DFT results

Within optB86b-vdW on r²SCAN geometries, vacancy-mediated Fe diffusion in IrSi (Pnma, No. 62) (replacing iridium, paired with an iridium vacancy, b the shortest and c the longest axis) (remark: not checked against measurements; an upper bound; activation energies built on it missed their lab check) is found to have a migration barrier Em (∥ [010]) of 2.52 eV, an in-plane (100) migration barrier, upper bound of 2.78 eV, an upper bound on the 3D migration barrier of 3.00 eV and an E_saddle,max (solute hops) − E_min (solute–vacancy pair) of 2.48 eV.
polar orthorhombic (Pca21) HfO2 with Ba on 6.25% of the cation sites and Ta on 12.5% of the cation sites (stress-free, one quasi-random Hf26Ta4Ba2O64 cell, single domain, axis 1 the long one and 3 along the polarization as counted from fluorite) was studied in LDA (remark: not checked against measurements), where its stiffness coefficient C11 equals 371 GPa, its stiffness coefficient C22 equals 366 GPa, its stiffness coefficient C33 equals 352 GPa, its stiffness coefficient C23 equals 131 GPa, its stiffness coefficient C13 equals 121 GPa and its stiffness coefficient C12 equals 154 GPa.
Vacancy-mediated Mn diffusion in Ti2AlN (P63/mmc, No. 194) (on the Al sublattice, in a pair with one Al vacancy) was studied in PBEsol on r²SCAN geometries, where its local magnetic moment on Mn in the most stable configuration equals 2.95 Bohr magnetons.
The Ba–vacancy complex (BaHf–VO) in monoclinic HfO2 (charge -3, spin 1/2, on the O site with 3 Hf at a mean 2.08 Å, about C1 symmetry, nucleus: O with 4 Hf at 2.11 to 2.41 Å, 2.41 Å from the atom with the most spin) was studied in r²SCAN on HSE06 geometries (remark: in a test radical the isotropic part was over 25% off the all-electron value), where its isotropic hyperfine interaction with the oxygen-17 nucleus equals -9.04 MHz and its ¹⁷O anisotropic hfi parameter (A∥ − a)/2 equals -1.36 MHz.
Within r²SCAN, substitutional vanadium on the Ge site in rutile GeO2 (P42/mnm, No. 136) is found to have a number of unpaired electrons per defect of charge +1 of 0.0, a number of unpaired electrons per defect of charge 0 of 1, a number of unpaired electrons per defect of charge -1 of 2, an on-site magnetic moment of V in the 0 charge state, integrated over the PAW sphere of 1.00 Bohr magnetons and an on-site magnetic moment of V in the -1 charge state, integrated over the PAW sphere of 1.80 Bohr magnetons.
Within LAK on r²SCAN geometries, a Ga atom (bonded to 6 O; 3.55 Å from the defect) at an O vacancy (charge +2; the missing O was bonded to 2 In and 1 Ga; nearest metals In at 2.2 Å, In at 2.2 Å, Ga at 2.9 Å, In at 3.1 Å and Ga at 3.2 Å) in a-InGaO (In:Ga = 2:1) (remark: such values missed their lab check; a learned potential made the glass) is found to have a gallium-71 quadrupolar coupling C_Q of 18.7 MHz.
Within r²SCAN on HSE06 geometries, substitutional Fe on the In site (FeIn) in InP (charge -1, spin 2, about D2d symmetry, nucleus: P with 4 In at 2.56 to 2.57 Å, 6.42 Å from the atom with the most spin, mean of 8 alike) (remark: the isotropic part lacks core polarization) is found to have a ³¹P isotropic hyperfine interaction a_iso of 4.83 MHz and a dipolar ³¹P hyperfine coupling T (A∥ = A_iso + 2T) of 0.66 MHz.
Within r²SCAN+rVV10, the band of the umbrella of CH3 bonded to N (mixed with the antisymmetric deformation of CH3 bonded to N; 6 modes per cell) at the reacting site after the step Ge-H* + Hf(NMe2)4 → Ge-Hf(NMe2)3* + HNMe2 on Ge(111) slab with a single H atom adsorbed on every top-layer atom (in-plane cell area of 1.2 nm²) (remark: the product may have lower forms) is found to have an intensity-weighted centroid of the harmonic frequencies of 1445 cm^-1 and a harmonic wavenumber with deuterium substituted for hydrogen of 1100 cm^-1.
Within DD-PBE0 on HSE06 geometries, interstitial Ag (Ag_i) in β-Si3N4 (charge -2, spin 1/2, about Cs symmetry, nucleus: Si with 4 N at 1.80 to 1.92 Å and 1 Si at 2.37 Å, with the most spin, mean of 2 alike) (remark: this charge is never the stable one) is found to have a N↑ − N↓ in the atom's Voronoi cell of 0.187 electrons.
Within PBEsol, the band of the O-H stretch of weakly hydrogen-bonded OH bonded to three Zn (one mode per cell) at the reacting site after the step O-H* + MoO2Cl2 → O-MoO2Cl* + HCl on hydroxylated wurtzite ZnO(0001), with 5.6 bridging OH per nm² (1.1 nm² cell) (remark: not checked against measurements; the slab has an unscreened polarization field; the product may have lower forms; rough, from few k-points) is found to have an IR intensity per cell summed over both in-plane directions of 32 km/mol.
A C atom (in C2H5Al; bonded to 3 H and Al) of the adsorbed product of the step O-AlMe2* + O → O-AlMe(CH2)* + OH (earlier: AlMe3 monomer binds at O-H and loses Me as CH4) on α-Al2O3 (0001) (hydroxylated, bridging OH: 15.3 nm⁻²) (coverage = 0.73/nm2) was studied in r²SCAN+rVV10 (remark: the product may have lower forms), where its min. C-H bond distance equals 1.09 Å, its C-H bond length (max) equals 1.10 Å, its bond distance R(C–Al) equals 1.99 Å and its vertical distance above the highest heavy atom of the adsorbate-free surface equals 2.7 Å.
A Ga atom (bonded to 4 O at 1.83 to 1.90 Å; 3.0 Å from the defect's centre; 3.5 Å into the amorphous InGaZn4O7 from the interface) at an O vacancy (charge +2; 1.0 Å into the amorphous InGaZn4O7 from the interface) in a stack of a-Al2O3/a-InGaZn4O7 stack was studied in HSE06 ΔSCF (remark: atoms' shifts narrowly missed their lab check; one small model of the interface; includes a wider rearrangement of the stack), where its Ga 2p core-level shift with respect to the mean binding energy in the interior of a-InGaZn4O7 without the defect equals 0.29 eV.
In on Ga's site next to a vacancy of Ga in wurtzite GaN (P63mc) (charge -2, spin 1/2, about Cs symmetry, nucleus: N with 4 Ga at 1.94 to 1.97 Å, 2.96 Å from the atom with the most spin, mean of 2 alike) was studied in HSE06, where its ¹⁴N isotropic hyperfine coupling constant equals 5.45 MHz, its ¹⁴N anisotropic hyperfine constant b (A∥ = a + 2b) equals 2.26 MHz, its quadrupolar coupling constant CQ for nitrogen-14 equals 0.15 MHz, its nuclear quadrupole coupling asymmetry η equals 0.11, its N↑ − N↓ in the atom's Voronoi cell equals 0.039 electrons and its net s-electron spin within the atom's projector augmented-wave sphere equals 0.002 electrons.
O on N's site with added H near the interface of Si3N4 on the polar faces of GaN (distance from interface 2 6.0 Å, within GaN, (000-1) N-face in contact with Si3N4) was studied in HSE06 (remark: one site in one model; not checked against measurements), where its hydrogen binding energy relative to the interstitial 4.9 Å inside GaN, with the Fermi level at the valence band maximum of GaN (positive if bound) equals -0.33 eV, its energy to release H into an interstitial site 4.9 Å into GaN, Fermi level mid-gap in GaN equals -0.33 eV and its binding energy of H (positive for bound) referenced to the H interstitial 4.9 Å deep in GaN, EF at the conduction-band minimum of GaN equals 0.83 eV.
Within r²SCAN, an O atom (bonded to 2 Ga and 1 Zn; 3.83 Å from the defect) at interstitial H (charge -1; as H on metal; nearest metals Zn at 1.7 Å, Ga at 1.7 Å, Zn at 2.8 Å, Ga at 3.1 Å and Ga at 3.1 Å) in a-GaZnO (Ga:Zn = 5:1) (remark: not checked against measurements; a learned potential made the glass; usually not the lowest form at this charge; without the cell's charged background, about 0.2 eV higher per unit of positive charge; with the core hole its sign may differ) is found to have an O 1s BE shift (initial state only) vs. mean O BE of the defect-free film of -0.42 eV and an initial-state chemical shift of the O 1s XPS binding energy from the same atom's defect-free value of -0.05 eV.
Within harmonic transition-state theory on RPBE//rev-vdW-DF2, HI* → H* + I* on Br-precovered Mo(110) (6.2 Br/nm²) (in-plane cell area 1.12 nm²) (remark: any barrier to entering the layer is left out; the saddle is mainly another motion than the bond's breaking) is found to have a common logarithm of the reaction probability per surface collision from the gas phase at 300 °C, layer blocking not included of -4.6.
Within LAK on r²SCAN geometries, an H on metal at an O vacancy holding one H (charge -1; with two electrons trapped on metals) in amorphous multicomponent oxide with In, Ga and Zn cations in a mole ratio of 1:4:1 (remark: such values missed their lab check, which had only other elements; a learned potential made the glass; some sites may ionize in a larger cell; some sites include a lasting rearrangement of the glass; most sites are probably less stable than at charge +1) is found to have an arithmetic mean of the ²H C_Q magnitudes at 26 sites of 0.073 MHz, a smallest ²H NMR quadrupolar coupling magnitude C_Q in a set of 26 sites of 0.037 MHz, a highest absolute value of C_Q(²H) across 26 sites of 0.109 MHz, a ²H C_Q magnitude std. dev. (1σ, 26 sites) of 0.019 MHz, a ²H NQCC magnitude abs(C_Q), averaged over the 8 sites where it is bonded to 1 Ga of 0.081 MHz and a ²H NQCC magnitude abs(C_Q), averaged over the 7 sites where it is bonded to 2 Ga of 0.078 MHz.
The band of the Hf-O stretch of O bonded to Hf and three La (mixed with the skeletal bend at La bonded to eight O; one mode per cell) at the reacting site after the step O-HfCl3* + H2O → O-HfCl2(OH)* + HCl (earlier: HfCl4 binds at O-H and loses Cl as HCl) on hydroxylated hexagonal La2O3(0001) at a coverage of 10.0 OH per nm² (in-plane cell area of 1.2 nm²) was studied in rev-vdW-DF2 (remark: such values missed their lab check in r2SCAN+rVV10; one of several forms of this termination; the product may have lower forms), where its harmonic wavenumber equals 644 cm^-1.
the reaction [Sn(NH3)(H2O)4]²⁺ ⇌ [Sn(NH3)(OH)(H2O)2]⁺ + H2O + H⁺ in aqueous solution was studied in r²SCAN-D4/SMD//B3LYP-D4 with no outer waters and a literature proton hydration energy (remark: the same calculation in ωB97M-V/SMD missed its lab check; the method's mean absolute error on like measurements is 4.0 log units), where its pKa (25 °C) equals -1.4.
Within r²SCAN, K migration by the vacancy mechanism in NbC (Fm-3m) (on Nb's site, paired with a vacancy of Nb) (remark: not checked against measurements; may not be converged with the cell's size; the host rearranges differently round the pair and the lone vacancy) is found to have an impurity–vacancy binding energy (positive if attractive) of 0.36 eV.
Ca on Ga's site next to Si on Ga's site in beta-Ga2O3 (C2/m) (charge 0, at a 6-fold site of Ga and a 4-fold site of Ga, C1 symmetry, local vibrational mode: the 4th highest of 4, mostly of atoms other than the defect's Si) was studied in r²SCAN (remark: its lab check passed, but had no case like this; may lie within the host's longitudinal optical band), where its ²⁸Si→³⁰Si isotope shift of the harmonic frequency for the defect's Si atom equals -2.4 cm^-1.
Vacancy-mediated Cr diffusion in Ti2CN (I41/amd, No. 141) (ordered-alloy cell, substitutional defect at Ti as a complex with a Ti monovacancy) was studied in PBEsol on r²SCAN geometries (remark: the same calculation in r2SCAN missed its lab check), where its activation energy for diffusion with a frozen-in vacancy concentration equals 4.03 eV.
Within PBEsol, polar orthorhombic (Pca21) Hf0.5Zr0.5O2 with Ca on 3.12% of the cation sites and W on 3.12% of the cation sites (stress-free, one Hf15Zr15CaWO64 SQS, most favourable unconstrained ferroelectric reversal path identified in a cell of 32 f.u.) (remark: not checked against measurements) is found to have a barrier height for polarization switching of 34.5 meV per formula unit.
The reaction CH3* → CH2* + H* (decomposition of an adsorbed fragment; the group's H moves to a surface C atom that is bonded to its site) at two bonded surface atoms (C-CH3 and bare C) on otherwise H-terminated (110) face of diamond (in-plane supercell area of 1.07 nm²) was studied in r²SCAN+rVV10, where its saddle-point distance R(H···C) of the bond formed in the reaction equals 1.41 Å, its TS bond length of the scissile C-H bond equals 1.46 Å and its lower limit of the transition-state imaginary vibrational frequency equals 2125 cm^-1.
An ordered monolayer of the carboxylic acid C13H23F3O2 (R-COOH → RCOO* + ½ H2, R = 12,12,12-trifluorododecyl) on bare Ir(111) (3.93 molecules per nm², 1 per cell) was studied in r²SCAN+rVV10 on rev-vdW-DF2 geometries (remark: not checked against measurements; a thicker slab probably binds a little more strongly), where its ΔE_rxn per molecule (vs uncoated surface + gas, negative if favourable) equals -1.94 eV.
C interstitial at the vacancy-type Frank partial in Si (Fd-3m, No. 227) (Burgers vector 1/3⟨111⟩, line along ⟨110⟩, fault plane (111), core structure: 5/7 ring, with every atom fourfold, one defect per 15.4 Å of line) was studied in r²SCAN, where its nearest-neighbor distance of C at the dislocation core, charge state 0 equals 1.89 Å, its Löwdin charge on C at the dislocation core in charge state 0 equals -0.89 e, its distance of the lowest-energy site from the dislocation core centre, charge state 0 equals 0.9 Å and its Voronoi excess volume, before segregation, of its most favourable core site at charge 0 equals 0.8 %.
An O atom (bonded to 3 In; 2.96 Å from the defect) at an O vacancy holding one H (charge +1; as H on metal; the missing O was bonded to 2 In and 1 Ga; nearest metals Ga at 1.7 Å, In at 2.4 Å, In at 2.6 Å, In at 3.3 Å and In at 3.6 Å) in amorphous multicomponent oxide with In, Ga and Zn cations in a mole ratio of 4:1:1 was studied in LAK on r²SCAN geometries (remark: such values missed their lab check; a learned potential made the glass), where its ¹⁷O quadrupolar coupling constant C_Q equals 4.49 MHz.
HF2⁻ attack on a SiF3-N(CH3)SiH3 cluster representing SiCN with Si–N bond rupture in aqueous medium (3 added explicit waters, c(etchant) = 1 mol/L, along the associative path) was studied in PBE0-D3(BJ)/SMD//B3LYP-D4 (remark: this method missed its lab check; the change with temperature is unreliable; ωB97M-V's Si-N barriers are far below those from measured etch rates), where its base-10 logarithm of the per-bond Eyring rate in s⁻¹ at 80 °C and an etchant concentration of 1 mol L⁻¹ equals 5.7.
Within transition-state theory on RPBE, a single Ge adatom on Ni(111) (remark: the same calculation in r2SCAN+rVV10 missed its lab check on barriers; only a scale, as the barrier is under 3 kT) is found to have a surface-diffusion hop rate per path, lowest-barrier direction, 100 °C of 1.2e+11 s⁻¹, a surface-diffusion hop rate per path, lowest-barrier direction, 250 °C of 2.7e+11 s⁻¹ and a surface-diffusion hop rate per path, lowest-barrier direction, 400 °C of 4.1e+11 s⁻¹.
Within r²SCAN+rVV10, an O atom (in C4H11O3Si; bonded to C and Si; accepting an H bond from O) of the adsorbed product of the step O-Si(OEt)3* + H2O → O-Si(OH)(OEt)2* + EtOH (earlier: Si(OEt)4 binds at O-H and loses OEt as EtOH) on am-InGaZnO4 with a surface OH concentration of 6.9 per nm² (coverage = 0.86/nm2) (remark: one small patch, and a learned potential made the glass; the surface is metastable, as it has a lower form; the product may have lower forms) is found to have a bond distance R(O–C) of 1.43 Å, a bond distance R(O–Si) of 1.64 Å, a H-to-acceptor distance in the hydrogen bond received from oxygen of 1.98 Å and a vertical distance above the highest heavy atom of the adsorbate-free surface of 1.0 Å.
Within r²SCAN, an In atom (neighbours O at 2.02, 2.11, 2.17, 2.17 and 2.39 Å; nearest metal In at 3.14 Å; 4.36 Å from the defect) at an O vacancy with one H 3.4 Å away (charge 0; as H on metal; the missing O was bonded to 3 In and 1 Zn; the metals nearest to the vacant site are Ga at 1.7 Å, In at 1.8 Å, In at 2.3 Å, Zn at 2.9 Å and In at 3.6 Å) in amorphous multicomponent oxide with In, Ga and Zn cations in a mole ratio of 2:1:1 (remark: not checked against measurements; a learned potential made the glass; this method's Ga and In couplings were 30 to 70% too small in two measured radicals; the isotropic part lacks core polarization; this form is never the stable one in HSE06) is found to have an isotropic hyperfine parameter a for In-115 of 130 MHz, a principal value of A(¹¹⁵In) with the smallest magnitude of 127 MHz, an intermediate-magnitude principal value of the ¹¹⁵In hyperfine tensor of 128 MHz and a ¹¹⁵In hyperfine coupling tensor principal component (largest in magnitude) of 134 MHz.
Within r²SCAN, Al0.67Sc0.33N with 8.33% of anion sites occupied by As, in the layered hexagonal form held flat (zero stress, one Al32Sc16N44As4 special quasirandom structure (SQS)) (remark: not checked against measurements) is found to have an a lattice parameter of 3.512 Å and a c lattice parameter of 4.401 Å.